Computed values

DFT-PBEsol predicts that Pb2FeNbO6 in P4/mmm (biaxial ε∥ = +1.5%, (100) plane) has a N(E) within ~0.2 eV of EF of 0.310 states/eV per atom, a spin polarization ratio near the Fermi energy of -45.39 %, a largest single-site spin moment (m_max) of 3.167 μ_B, a strain energy per atom of 3.663 meV/atom and a mean biaxial stress (tension positive) of 3.417 GPa. Measurements on unstrained PbFe0.5Nb0.5O3 (alloy, rhombohedral perovskite, R3) find an ordered moment of 0.8 μB (polycrystal, for Fe, 77 K, neutron diffraction).
MS2 predicts that Hg4SnSe5 in I4/mmm has a N(E) within ~0.2 eV of EF of 0.290 states/eV per atom.